Computed values

the study of doping limits (r²SCAN, against HSE06's band edges) gives orthorhombic KLaSiO4 [#62] a p-type dopability limit above the valence band edge of 1.52 eV and an n-type Fermi-level pinning position below the conduction band edge of 0.10 eV.
the study of doping limits (r²SCAN, against HSE06's band edges) predicts that tetragonal MgZnO2 [#141] has a p-type dopability limit above the valence band edge of 0.02 eV and an n-type Fermi-level pinning position below the conduction band edge of 0.48 eV.
the study of doping limits (r²SCAN, against HSE06's band edges) gives trigonal Zn5I2O12 [#149] a p-type dopability limit above the valence band edge of 1.74 eV, an n-type Fermi-level pinning position below the conduction band edge of 0.34 eV and a min(n-type doping limit below CBM, p-type doping limit above VBM) of 0.34 eV.
the study of doping limits (r²SCAN+rVV10, against HSE06's band edges) gives Na2SnS3 [C2/m] a p-type dopability limit above the valence band edge of 0.55 eV, an n-type Fermi-level pinning position below the conduction band edge of -0.24 eV and a larger of the doping-limit offsets EC − E_lim(n) and E_lim(p) − EV of 0.55 eV.
the study of doping limits (r²SCAN, against HSE06's band edges) gives triclinic SnGeO2F4 [#2] a p-type dopability limit above the valence band edge of 2.26 eV and an n-type Fermi-level pinning position below the conduction band edge of 0.24 eV.
the study of doping limits (r²SCAN, against HSE06's band edges) gives monoclinic Cu2SiSe3 [#9] a p-type dopability limit above the valence band edge of -0.58 eV and an n-type Fermi-level pinning position below the conduction band edge of 0.71 eV.
the study of doping limits (r²SCAN, against HSE06's band edges) gives chalcopyrite ZnSiP2 [I-42d] a p-type dopability limit above the valence band edge of -0.08 eV, an n-type Fermi-level pinning position below the conduction band edge of -0.06 eV and a larger of the doping-limit offsets EC − E_lim(n) and E_lim(p) − EV of -0.06 eV.
the study of doping limits (r²SCAN+rVV10, against HSE06's band edges) predicts that rock-salt MgS has a p-type dopability limit above the valence band edge of -0.09 eV and an n-type Fermi-level pinning position below the conduction band edge of 0.08 eV.
the study of doping limits (r²SCAN, against HSE06's band edges) predicts that NaGaTe2 [I4/mcm] has a p-type dopability limit above the valence band edge of -0.14 eV and an n-type Fermi-level pinning position below the conduction band edge of 0.08 eV.
the study of doping limits (r²SCAN, against HSE06's band edges) predicts that cubic Lu3BiO6 [#206] has a p-type dopability limit above the valence band edge of 0.29 eV and an n-type Fermi-level pinning position below the conduction band edge of 1.65 eV.
the study of doping limits (r²SCAN, against HSE06's band edges) predicts that KBaSiTe3 [C2/m] has a p-type dopability limit above the valence band edge of 1.20 eV, an n-type Fermi-level pinning position below the conduction band edge of 1.26 eV and a min(n-type doping limit below CBM, p-type doping limit above VBM) of 1.20 eV.
the study of doping limits (r²SCAN, against HSE06's band edges) gives orthorhombic SrB2S4 [#66] a p-type dopability limit above the valence band edge of 0.20 eV, an n-type Fermi-level pinning position below the conduction band edge of 0.91 eV and a larger of the doping-limit offsets EC − E_lim(n) and E_lim(p) − EV of 0.91 eV.
the study of doping limits (r²SCAN+rVV10, against HSE06's band edges) gives sulvanite-type Cu3TaSe4 a p-type dopability limit above the valence band edge of -0.40 eV, an n-type Fermi-level pinning position below the conduction band edge of 0.69 eV and a larger of the doping-limit offsets EC − E_lim(n) and E_lim(p) − EV of 0.69 eV.
the study of doping limits (r²SCAN, against HSE06's band edges) gives monoclinic CoIrP4 [#4] a p-type dopability limit above the valence band edge of -0.39 eV and an n-type Fermi-level pinning position below the conduction band edge of 0.07 eV.
the study of doping limits (r²SCAN, against HSE06's band edges) predicts that rhombohedral In2(CN2)3 [#167] has a p-type dopability limit above the valence band edge of 1.37 eV and an n-type Fermi-level pinning position below the conduction band edge of -0.35 eV.
the study of doping limits (r²SCAN, against HSE06's band edges) gives KNa2As [Pmmn] a p-type dopability limit above the valence band edge of -0.21 eV and an n-type Fermi-level pinning position below the conduction band edge of -0.81 eV.
the study of doping limits (r²SCAN+rVV10, against HSE06's band edges) predicts that alpha-LaS2 [P21/c] has a p-type dopability limit above the valence band edge of -0.30 eV and an n-type Fermi-level pinning position below the conduction band edge of -0.26 eV.
the study of doping limits (r²SCAN+rVV10, against HSE06's band edges) predicts that Rb3Ga10Sb7 [I41md] has a p-type dopability limit above the valence band edge of -0.11 eV.
the study of doping limits (r²SCAN+rVV10, against HSE06's band edges) predicts that monoclinic Sn2P2S6 [#7] has a p-type dopability limit above the valence band edge of 0.26 eV and an n-type Fermi-level pinning position below the conduction band edge of 1.11 eV.
the study of doping limits (r²SCAN, against HSE06's band edges) gives tetragonal LiLa2CuO2Se2 [#129] a p-type dopability limit above the valence band edge of -0.85 eV and an n-type Fermi-level pinning position below the conduction band edge of 1.98 eV.
the study of doping limits (r²SCAN+rVV10, against HSE06's band edges) predicts that orthorhombic InGa3Sb3As [#31] has a p-type dopability limit above the valence band edge of -0.95 eV and an n-type Fermi-level pinning position below the conduction band edge of -0.42 eV.
the study of doping limits (r²SCAN+rVV10, against HSE06's band edges) gives hexagonal In3W2Se7 [#174] a p-type dopability limit above the valence band edge of -0.57 eV.
the study of doping limits (r²SCAN+rVV10, against HSE06's band edges) predicts that monoclinic CsInSb [#12] has a p-type dopability limit above the valence band edge of -0.82 eV and an n-type Fermi-level pinning position below the conduction band edge of -0.45 eV.
the study of doping limits (r²SCAN+rVV10, against HSE06's band edges) predicts that tetragonal SnGe4 [#88] has a p-type dopability limit above the valence band edge of -1.50 eV and an n-type Fermi-level pinning position below the conduction band edge of -0.60 eV.